Calculated properties

Aurivillius-phase SrBi2Ta2O9 in Cmc21, Gd on Ta's site / r²SCAN / Q_Bader(Gd), q = 0 2.20 e / Q_Bader(Gd), q = -2 2.18 e